DFT results

Calculations on Cd3Hg3S3Te2Se (P31m) with PBE yield a lattice constant a of 7.611 Å and a lattice constant c of 7.234 Å.
With PBE, we obtain for a neutral Sc-on-In antisite (site 2 of 2) in Sc4In3N7 (C2/m) (28-atom cell, from the pure elements) a formation energy of -4.51 eV.
With PBEsol, we obtain for a (100)-oriented surface of orthorhombic SrBiO₂Cl (Cmcm, no. 63) (8.5 Å film) an ionization potential of 5.76 eV.
With PET-OMAD-S (machine-learned potential), we obtain for the (10-10) surface of In6PSb5 (P-3m1) (3.7 Å film) a surface energy of 0.44 J/m².
Calculations on a N-on-O substitution (site 4 of 4) in monoclinic YScSi₂O₇ (C2, no. 5) (4.76% N) with PBE yield a net spin moment of the cell of 1 μB and a largest spin moment on one atom of 0.902 μB.
Calculations on a (001)-oriented surface of tetragonal Ba₂HfO₄ (I4/mmm, no. 139) (13.5 Å film) with PBE yield an electron affinity of 0.95 eV.
Calculations on monoclinic Bi₃SbSe₂Te₄ (Cm, no. 8) with LDA yield a computed widest gap near the Fermi level of 0.289 eV and a computed gap between filled and empty levels of 0.289 eV.
With PBE, we obtain for the (100) surface of TaNbN2 (Imm2) (7.4 Å film) a mean distance to the nearest neighbour of 2.148 Å, a distance between the film's outermost nuclei of 5.767 Å and a shortest distance between two atoms of 2.051 Å.
Calculations on the (100) surface of CdZn2S3 (I-4m2) (7.9 Å film) with PBE+U (remark: doubtful: it includes the strain energy of another functional's geometry) yield a surface energy of 0.38 J/m².
Calculations on Ga substituting for Sn in La2SnS5 (Pbam) (1 in 4) with PBE yield a lattice constant a of 7.883 Å, a lattice constant b of 11.33 Å, a lattice constant c of 4.036 Å, a mean distance from the doped site to its 6 nearest neighbours of 2.545 Å and a change in volume per atom of -1.291 %.
Calculations on a 2D sheet of Janus SnSSe (P3m1, no. 156) (3 layers) with PBE+D3(BJ) yield a mean distance to the nearest neighbour of 2.639 Å, a height between the outermost atoms of 14.93 Å and a mean spacing of the layers of 5.927 Å.
Calculations on an Al-on-Zn substitution in rhombohedral Mg₃ZnO₄ (R-3m, no. 166) (25% Al) with LDA yield a mean distance from the doped site to its 6 nearest neighbours of 1.989 Å and a change in volume per atom of 4.583 %.
With PBE+D3(BJ), we obtain for a 2D sheet of trigonal In₂SeS (P-3m1, no. 164) (2 layers) a mean distance to the nearest neighbour of 2.593 Å, a height between the outermost atoms of 13.44 Å and a mean spacing of the layers of 8.078 Å.
Calculations on orthorhombic HfZr₅Au₂Ag (Fmm2, no. 42) with SevenNet-0 (machine-learned potential) yield a volume of 21.2 Å³ per atom.
Calculations on a neutral O vacancy in ilmenite-type MgSiO₃ (40-atom cell, from the pure elements) with r²SCAN yield a formation energy of 7.04 eV.
Calculations on the neutral Ge self-interstitial in monoclinic Sn₂Si₃Ge₅ (C2, no. 5) (30-atom cell) with PBEsol yield a computed widest gap near the Fermi level of 0.325 eV and a computed gap between filled and empty levels of 0.000 eV.
With SevenNet-l3i5 (machine-learned potential), we obtain for tetragonal Sn₃PbSe₂Te₂ (I4/mmm, no. 139) a shear modulus (Hill average) of 20.72 GPa, a Young's modulus (Hill average) of 53.05 GPa, a highest zone-centre vibration of the computed cell of 109.8 cm⁻¹, a Poisson's ratio (Hill average) of 0.280, a longitudinal speed of sound in a polycrystal of 3.216 km/s and a transverse speed of sound in a polycrystal of 1.777 km/s.
With PBEsol, we obtain for In5N2P3 (R3m) a volume of 21.2 Å³ per atom.
With PBEsol, we obtain for a neutral Cu vacancy in half-Heusler MgCuSn (24-atom cell) (remark: doubtful) a density of states within about 0.4 eV of the Fermi level of 0.336 states/eV per atom.
With rev-vdW-DF2, we obtain for a neutral W-on-Se antisite defect (site 2 of 3) in trigonal WMoSSe₃ (P3m1, no. 156) (24-atom cell) a mean outward shift of the defect site's first shell of neighbours of -0.090 Å and a largest shift of a host atom of 0.090 Å.
Calculations on the (110) surface of Mn2NiAg (P4/mmm) (8.1 Å film) with PBE yield a mean distance to the nearest neighbour of 2.547 Å, a distance between the film's outermost nuclei of 6.186 Å and a shortest distance between two atoms of 2.390 Å.
Calculations on orthorhombic IrPdGe₂ (Pmc2₁, no. 26) with PET-OMat-S (machine-learned potential) yield a volume of 16.3 Å³ per atom.
With PBEsol, we obtain for the (11-20) surface of HgZnSeTe (P3m1) (8.6 Å film) an ionization potential of 5.44 eV.
When bulk InSb (ZnS type, F-43m) is measured, the band gap is 0.17 eV (298 K). With PBEsol, we obtain for a (110)-oriented surface of zinc-blende InSb (13.8 Å film) a computed smallest direct gap of 0.505 eV.
Calculations on the (11-20) surface of In5Sb4Bi (R3m) (4.6 Å film) with PBE+D3 yield an ionization potential of 4.55 eV.
Calculations on tetragonal CdSiBi₂ (I-42d, no. 122) with PET-OMat-S+D3(BJ) (machine-learned potential) yield a volume of 33.6 Å³ per atom.
Calculations on a La-on-Zr substitution in anatase-type ZrO₂ (1 in 18) with PBEsol yield a net spin moment of the cell of 1 μB and a largest spin moment on one atom of 0.109 μB.
Calculations on a neutral P interstitial in In4PAs2Sb (Cmmm) (32-atom cell) with PBEsol yield a density of states within about 0.4 eV of the Fermi level of 0.411 states/eV per atom.
Calculations on a (100)-oriented surface of orthorhombic Hg₂ZnSeTe₂ (Imm2, no. 44) (4.4 Å film) with LDA yield a computed smallest direct gap of 1.592 eV.
Calculations on a (110)-oriented surface of tetragonal VAu₄ (I4/m, no. 87) (9.2 Å film) with rSCAN (remark: doubtful: it includes the strain energy of another functional's geometry) yield a surface energy of 1.12 J/m².
With PBE, we obtain for a (110)-oriented surface of tetragonal LiVF₄ (I4₁/a, no. 88) (6.9 Å film) (remark: doubtful: it includes the strain energy of another functional's geometry) a surface energy of 0.35 J/m².
Calculations on Fe substituting for Ga (site 1 of 3) in InGa5As6 (Pmm2) (1 in 10) with PBEsol (remark: doubtful: the moment doesn't fit the electron count, so bands are partly filled on this k-mesh) yield a net spin moment of the cell of 3.718 μB and a largest spin moment on one atom of 2.822 μB.